First-principles data

Q: What does SevenNet-0 (machine-learned potential) give for HfMn2P2 in I4/mmm?
A: The shear modulus (Hill average) is 39.21 GPa, the Young's modulus (Hill average) is 109.6 GPa, the elastic constant C11 is 219.1 GPa, the elastic constant C12 is 192.3 GPa, the elastic constant C13 is 141.3 GPa and the elastic constant C33 is 225.0 GPa.

Q: What does TM give for Na2VS2F in C2/m?
A: The density of states within about 0.4 eV of the Fermi level is 0.312 states/eV per atom and the largest spin moment on one atom is 1.601 μB.

Task: estimate the HISS result for RuCo3Ni2 in Amm2.
Answer: calculated band gap 0.00 eV

Task: estimate the MACE-MPA-0 (machine-learned potential) result for WPt5 in P4/mmm (at 20 GPa).
Answer: volume 14.7 Å³/atom

Q: What does r²SCAN give for Ag2SnTiTe4 in Fmm2?
A: The hole mass (harmonic mean over directions) is 0.240 m_e.

Q: What does EAM (force field) give for Pd6NiAg in P4/mmm?
A: The elastic constant C44 is 66.93 GPa, the Poisson's ratio (Hill average) is 0.379, the longitudinal speed of sound in a polycrystal is 4.561 km/s, the transverse speed of sound in a polycrystal is 2.012 km/s and the elastic Debye temperature is 276.6 K.

Task: estimate the PBEsol result for RuNi3Ag3Al in R3m.
Answer: volume 13.6 Å³/atom

Q: What does r2SCAN+rVV10 give for C18H10S4 in P-1 (at 8 GPa)?
A: The volume is 9.1 Å³/atom.